Zr₃Rh₂PdAlIn₂ (No. 38), +2% biaxial strain parallel to (001)
functional: HSE06
density of states within about 0.2 eV of the Fermi energy: 0.412 states/eV per atom
energy difference ΔE with respect to the unstrained lattice: 9.012 meV/atom
mean in-plane stress (negative in compression): 3.856 GPa

Ca₄Ag₃Ge (No. 166), +1.6% axial strain in the [11-20] direction
functional: mBEEF
density of states within about 0.2 eV of the Fermi energy: 0.428 states/eV per atom

NiAl₃ (No. 47)
functional: PBEsol
density of states within about 0.2 eV of the Fermi energy: 0.400 states/eV per atom
Fermi velocity averaged over the Fermi surface: 7.436 10⁵ m/s

MgNi₂B₂ (No. 139)
functional: PBEsol
density of states within about 0.2 eV of the Fermi energy: 0.540 states/eV per atom
VRH shear modulus G: 90.94 GPa
Young's modulus (Voigt–Reuss–Hill average): 236.2 GPa
C11: 272.5 GPa
C12: 164.4 GPa
C13: 140.4 GPa

BaZnSb₂ (No. 129), +1.6% biaxial strain parallel to (001)
functional: r2SCAN+SOC
remark: doubtful
density of states within about 0.2 eV of the Fermi energy: 0.146 states/eV per atom

FeTi2Ga2 (P4/mbm)
functional: optB88-vdW
density of states within about 0.2 eV of the Fermi energy: 0.666 states/eV per atom
spin polarization P close to the Fermi level: 3.56 %
maximum atom-resolved spin moment: 1.654 μB

CoPd₄Ni₂Cu (No. 99)
functional: r2SCAN
density of states within about 0.2 eV of the Fermi energy: 0.957 states/eV per atom
spin polarization P close to the Fermi level: -67.36 %
maximum atom-resolved spin moment: 2.204 μB

TiTaCu₅Pt (No. 25), -3.6% biaxial strain parallel to (001)
functional: HISS
density of states within about 0.2 eV of the Fermi energy: 0.460 states/eV per atom

TiNbGe₂Si₂ (No. 5), under uniaxial strain of -2.4% in the [010] direction, other dimensions fixed
functional: r2SCAN
density of states within about 0.2 eV of the Fermi energy: 0.257 states/eV per atom
energy difference ΔE with respect to the unstrained lattice: 8.249 meV/atom
uniaxial stress (+ tensile, − compressive): -7.302 GPa

Sn₂Se₃ (No. 148)
functional: PBEsol
density of states within about 0.2 eV of the Fermi energy: 0.328 states/eV per atom

ZnGaSnSb3 (Imm2)
functional: r2SCAN
density of states within about 0.2 eV of the Fermi energy: 0.019 states/eV per atom
VRH shear modulus G: 28.04 GPa
Young's modulus (Voigt–Reuss–Hill average): 70.63 GPa
Poisson's ratio (Hill): 0.259
longitudinal wave speed c_L in a polycrystal: 3.935 km/s
polycrystalline transverse sound velocity: 2.243 km/s

PdPt₅Ge₃ (No. 38)
functional: LDA
density of states within about 0.2 eV of the Fermi energy: 0.206 states/eV per atom

Ti₃S₅Te (No. 157)
functional: LDA
density of states within about 0.2 eV of the Fermi energy: 0.271 states/eV per atom

RhNiP (No. 129)
functional: HSE06
density of states within about 0.2 eV of the Fermi energy: 0.082 states/eV per atom

LaScO (No. 129), using the LaAlO cell parameters
functional: LDA
density of states within about 0.2 eV of the Fermi energy: 1.374 states/eV per atom

MnSi (No. 221)
functional: r2SCAN
density of states within about 0.2 eV of the Fermi energy: 0.938 states/eV per atom
Fermi velocity averaged over the Fermi surface: 4.067 10⁵ m/s

Sc₃Pd₂Sn₄ (No. 174)
functional: HSE06
density of states within about 0.2 eV of the Fermi energy: 0.523 states/eV per atom

cubic perovskite BaRuO₃ (No. 221), pressurized to 12 GPa
functional: r2SCAN+rVV10
density of states within about 0.2 eV of the Fermi energy: 0.251 states/eV per atom
spin polarization P close to the Fermi level: -46.39 %
maximum atom-resolved spin moment: 1.542 μB

TiCo₂Zn₃ (No. 65), using the MnCo₂Zn₃ cell parameters
functional: PBEsol
density of states within about 0.2 eV of the Fermi energy: 0.810 states/eV per atom

MnAuCoGe (No. 216)
functional: HSE06
density of states within about 0.2 eV of the Fermi energy: 0.185 states/eV per atom
spin polarization P close to the Fermi level: -31.87 %
maximum atom-resolved spin moment: 4.329 μB

V₄Re (No. 87)
functional: PBEsol
density of states within about 0.2 eV of the Fermi energy: 1.082 states/eV per atom

HgSiSe (No. 156)
functional: LDA
density of states within about 0.2 eV of the Fermi energy: 0.290 states/eV per atom
Fermi velocity averaged over the Fermi surface: 8.154 10⁵ m/s

MnP-type PdSn, under uniaxial strain of +1.5% in the [100] direction, other dimensions fixed
functional: vdW-DF2
density of states within about 0.2 eV of the Fermi energy: 0.263 states/eV per atom

MgAg₂SiOSe₃ (No. 8)
functional: WC
density of states within about 0.2 eV of the Fermi energy: 0.059 states/eV per atom